* bilayer of α-In2Se3 (fourfold side down) on α-In2Se3 (fourfold side up) with its upper layer shifted 5/6 of the cell's long diagonal from AcBbA AcCbA stacking, sites lettered from the bottom, anions in capitals, AcBbA BaAcB is at 1/3: r2SCAN+rVV10 (remark: not checked against measurements) energy relative to AcBbA BaAcB stacking 52.43 meV per unit cell, vdW gap d_vdW (atomic plane to atomic plane) 3.462 angstrom
* monoclinic zirconium oxide (No. 14), Te-for-O substitution (TeO), on the O site with 4 Zr neighbours at a mean 2.21 Å, net spin 0 μB at charge +4 and 1 μB at charge +3: r2SCAN meta-GGA (remark: it has rearranged away from the named sites; one charge is never the lowest (negative U); the host also self-traps holes; such values missed their lab check) full width at half maximum of the emission band at 0 K for hole capture at charge +3 0.52 eV
* the reaction Si2H6* → SiH3SiH2* + H* on Ru(0001) precovered with 1.9 acac per nm², 1.59 nm² cell, acac: acetylacetonate: optB88-vdW//rev-vdW-DF2 (remark: the same calculation in rev-vdW-DF2 missed its lab check on clean surfaces' barriers; an adsorbate has partly split; an adsorbed state may be short-lived) reverse Ea relative to isolated adsorbed products 0.12 eV
* decomposition of adsorbed C2H5 to adsorbed CH3CH and adsorbed H on the silicon-terminated (10-11) face of hexagonal MoSi2: harmonic transition-state theory on rev-vdW-DF2 (remark: this method missed its lab check on barriers) base-10 logarithm of the forward reaction rate constant in s⁻¹ at 200 °C 5.4, base-10 logarithm of the forward reaction rate constant in s⁻¹ at 300 °C 6.6, base-10 logarithm of the forward reaction rate constant in s⁻¹ at 400 °C 7.5, log10(k_rev/s⁻¹) at 300 °C, per site at unit coverages 5.8
* the reaction cyclo[CH(SiCl)CHCHCHCH]* → cyclo[CH(Si)CHCHCHCH]* + Cl* on Si-terminated IrSi(011) (axes b < a < c): harmonic transition-state theory on RPBE//rev-vdW-DF2 (remark: the saddle is mainly another motion than the bond's breaking) base-10 logarithm of the forward reaction rate constant in s⁻¹ at 200 °C 8.7, base-10 logarithm of the forward reaction rate constant in s⁻¹ at 300 °C 9.6, base-10 logarithm of the forward reaction rate constant in s⁻¹ at 400 °C 10.2, log10(k_rev/s⁻¹) at 300 °C, per site at unit coverages 6.0
* neutral loss of CH2 on electron ionization of gaseous CHF2CH2 (products: CHF2⁺ + CH2 + 2 e⁻), parent molecule: 2,2-difluoroethyl radical: PBE0-D3(BJ)//ωB97X-D3(BJ) (remark: not checked against measurements) thermodynamic threshold (T = 0 K) 13.09 eV
* reaction MoCp(CO)* → Mo(Cp)* + CO* on Mo(111): r2SCAN+rVV10//rev-vdW-DF2 (remark: this method puts whole depositions too far uphill) surface reaction energy ΔE, each adsorbate in its own cell -0.53 eV
* amorphous oxide of In and Ga in the atomic ratio 1:5, O atom (bonded to 3 Ga; 1.73 Å from the defect) at interstitial H (charge -1; as a hydroxyl; nearest metals Ga at 2.6 Å, Ga at 2.6 Å, Ga at 2.7 Å, Ga at 2.8 Å and Ga at 2.8 Å): LAK on r2SCAN geometries (remark: such values missed their lab check; a learned potential made the glass; metals trap two of the electrons, and in HSE06 such forms are almost never as stable as charge +1; includes a lasting rearrangement of the glass) nuclear quadrupole coupling constant C_Q of ¹⁷O 3.61 MHz
* the gas-phase dissociative electron attachment e⁻ + Si2H3 → SiH2⁻ + SiH, parent molecule: disilenyl radical: B2GP-PLYP-D3(BJ)//ωB97X-D3(BJ) (remark: not checked against measurements) thermodynamic threshold (T = 0 K) 1.43 eV
* clean Si(100)-p(2×2) with buckled dimers vs. amorphous SiO2 with 4.1 OH/nm², initial uptake of SiH4 with no inhibitor, precursor at 10 Pa: transition-state theory on r2SCAN+rVV10 (no better than guessing on published processes) (remark: this method missed its lab check on sticking probabilities; first steps on ideal surfaces, not a film's selectivity; one patch of a glass that a learned potential made; the slab has a lower form; this approach missed its lab check on selectivity) number of orders of magnitude by which the uptake rate on bare Si exceeds that on SiO2 at 400 °C 9.9, number of orders of magnitude by which the uptake rate on bare Si exceeds that on SiO2 at 500 °C 8.7, number of orders of magnitude by which the uptake rate on bare Si exceeds that on SiO2 at 600 °C 7.0
* dissociation of InCl3(NH3)⁺ into InCl3⁺ and NH3 in the gas phase: ωB97M-V//ωB97X-D3(BJ) (remark: not checked against measurements) ΔE of dissociation at 0 K 2.09 eV
* the reaction CH2CH* → CH2C* + H* on Si-terminated PtSi(011) (axes b < a < c): r2SCAN+rVV10//rev-vdW-DF2 (remark: the same calculation in rev-vdW-DF2 missed its lab check) reaction barrier measured from the adsorbed reactant 2.18 eV
* a-InGaZnO4 model prepared by cooling at 3 K/ps, O vacancy (charge +1; the missing O was bonded to 1 In, 1 Ga and 1 Zn; nearest metals In at 1.8 Å, Ga at 2.2 Å, Zn at 2.2 Å, Zn at 2.8 Å and Ga at 3.0 Å): HSE06 on r2SCAN geometries (remark: not checked against measurements; a learned potential made the glass; it may ionize in a larger cell; this form is never the stable one in HSE06) In, Ga and H hyperfine-induced ESR width (SD of the full spectrum about its centre) 352.8 mT, RMS field spread σB of the whole In, Ga and H EPR hyperfine pattern about its center of gravity (largest single-nucleus contribution excluded) 18.8 mT, spin participation number divided by the number of atoms in the cell (N ≈ 170) 0.051
* HfO2:(Ca,Nb) in the polar Pca2₁ phase, on 3.12% and 6.25% of cation sites respectively, stress-free, one quasi-random Hf29Nb2CaO64 cell: r2SCAN+rVV10 (remark: not checked against measurements) lattice parameter a 5.234 angstrom, b-axis lattice parameter 5.017 angstrom, unit-cell dimension along the c axis 5.046 angstrom
* aqueous conversion of [Hg(C2O4)(H2O)3] (distorted square pyramidal, singlet, ligand bound by 2 carboxyl O) to [Hg(C2HO4)(OH)] (linear, singlet, ligand bound by 1 carboxyl O, protonated at carboxyl O), balanced by liquid water; ligand, in any protonation state: oxalate: PBE0-D3(BJ)/SMD//B3LYP-D4 with no outer waters (remark: not checked against measurements) standard Gibbs energy change at 25 °C -19.1 kJ/mol
* aqueous reaction of water with the ScN model cluster Sc(OH)2(H2O)-NHSc(OH)2(H2O) that breaks the Sc–N bond, 3 further explicit waters, in pure water, hydrolysis: r2SCAN-D4/SMD//B3LYP-D4 (remark: this method missed its lab check; includes the metal's uptake of water; the metal may hold too few waters; forms with a further bridge, which can be much lower, were left out) complexation free energy at 25 °C (reactant complex minus separated reactants) -68.8 kJ/mol, Gibbs energy of the transition state relative to the separated reactants (Sc-N breaks and H transfer, 25 °C) -24.7 kJ/mol, Gibbs free energy change from the separated reactants to the product complex at 25 °C -115.2 kJ/mol